{"formula": "alpha-quartz SiO2", "case": "copper-gallium pair (Cu_i–Ga_Si), energetically preferred configuration in each charge state", "xc": "DFT-HSE06", "remark": "the supercell may bias an open shell's anisotropy; not checked against measurements", "slope of defect formation energy vs. (001) biaxial tensile strain, charge state +1, Fermi level at VBM [meV/%]": -85, "dE_f/dε for uniaxial stress ∥ [100] (ε > 0 in tension, q = +1, EF = E_VBM, min. over orientations) [meV/%]": -83, "max ∂E_form/∂ε for [100] uniaxial stress, tension positive, maximum taken over orientations, charge state q = +1, εF = VBM [meV/%]": -17}
{"formula": "HfZrO4", "sg": "Pc, monoclinic", "case": "vacancy-yttrium pair (V_O–Y_Hf), ordered alloy, lowest-energy configuration for each charge state", "xc": "DFT-r2SCAN", "remark": "the supercell may bias an open shell's anisotropy; not checked against measurements", "strain derivative of the formation energy in charge state 0 under tensile biaxial strain in the (001) plane [meV/%]": -63, "slope of defect formation energy vs. axial tensile strain, uniaxial stress in the [100] direction, q = 0 [meV/%]": -19}
{"formula": "monoclinic HfO2", "sg": "P21/c, monoclinic", "case": "tantalum-indium pair (Ta_Hf–In_Hf), energetically preferred configuration in each charge state", "xc": "DD-r2SCAN", "remark": "the supercell may bias an open shell's anisotropy; not checked against measurements", "slope of defect formation energy vs. (001) biaxial tensile strain, charge state -1, Fermi level at VBM [meV/%]": -20, "first derivative of the defect formation energy with respect to tensile strain, [100] uniaxial stress, q = -1, Fermi level pinned at the top of the valence band [meV/%]": -55}